Task: estimate the RPBE//rev-vdW-DF2 result for the splitting of surface-bound Mo(NH2)F4 into surface-bound Mo(NH2)F3 and one fluorine adatom on the (001) face of beta-Mo2N terminated by molybdenum and nitrogen (remark: this method puts whole depositions too far uphill).
Answer: reaction energy (each species adsorbed separately) -0.21 eV

Task: estimate the rev-vdW-DF2 result for N,N'-dimethylacetamidinate (Me-amd) dissociation Al(Me-amd)I2* → AlI2* + Me-amd* on Al/Co-terminated CoAl(110) (Me-amd: N,N'-dimethylacetamidinate) (remark: this method puts whole depositions too far uphill; an adsorbate has partly split; a bond is so stretched that an adsorbate may be little more than its pieces).
Answer: reaction energy (each species adsorbed separately) 0.54 eV

Task: estimate the HSE06-D3(BJ)//r²SCAN+rVV10 result for the reaction [C8H17S]* + MoCl5 → Cl* + [C8H17S]MoCl4 at a full inhibitor layer of 1-octanethiol (bound by OctSH + OH* → C8H17S* + H2O; 4.5 per nm²) on amorphous Al2O3 with 7.2 OH per nm² (1.11 nm² cell) (remark: not checked against measurements; one patch of a glass that a learned potential made; the separated products may be too high; the slab has a lower form).
Answer: reaction energy (from the separated reactants to the separated products) -0.31 eV

Q: What does rev-vdW-DF2 give for the reaction CCCCC* → CCCC* + C* on Al-terminated RuAl(100) (remark: not checked against measurements)?
A: The reaction energy (each species adsorbed separately) is 0.95 eV.

Task: estimate the ωB97M-V//r²SCAN+rVV10 result for the reaction C2H3O2* + H2O → AcOH + OH* at a full inhibitor layer of acetic acid (bound by AcOH + OH* → C2H3O2* + H2O; 3.4 per nm²) on amorphous SiO2 with 4.1 OH per nm² (1.45 nm² cell) (remark: r2SCAN+rVV10 missed its lab check on layers' densities and losses; one patch of a glass that a learned potential made; the slab has a lower form).
Answer: reaction energy (from the separated reactants to the adsorbed products) -0.44 eV, reaction energy (from the separated reactants to the separated products) 0.18 eV and desorption energy of the gaseous product 0.62 eV

Task: estimate the r²SCAN+rVV10//rev-vdW-DF2 result for the Rh(CH2CHCH2)(CO)* → Rh(CO)* + CH2CHCH2* step on Si-terminated RhSi(011), MnP prototype, with b < a < c (remark: this method puts whole depositions too far uphill).
Answer: reaction energy (each species adsorbed separately) 0.36 eV

Task: estimate the HSE06-D3(BJ)//r²SCAN+rVV10 result for the reaction O-H* + Hf(NMe2)4 → O-Hf(NMe2)3* + HNMe2 (first ligand exchange) on hydroxylated β-Ga2O3(010), with 5.8 terminal OH and 5.8 bridging OH per nm² (1.37 nm² cell) (remark: not checked against measurements; other bonds change too).
Answer: reaction energy (from the separated reactants to the separated products) -1.65 eV, reaction energy (from the separated reactants to the adsorbed products, before desorption) -2.51 eV and desorption energy of the gaseous product 0.86 eV

Task: estimate the rev-vdW-DF2 result for MoOCl2* → MoCl2* + O* on Mo(110) (remark: this method puts whole depositions too far uphill).
Answer: reaction energy (each species adsorbed separately) -0.74 eV